Calculated properties

ZnInAlSe4 (R3m) was studied in r2SCAN+rVV10, where its atomic volume equals 24.5 A^3/atom.